DFT results

Compound  Symmetry  Theory  Formation enthalpy [eV per atom]
Ba1 Ga4 O8 Pb1  Pm, #6  r2SCAN  -2.17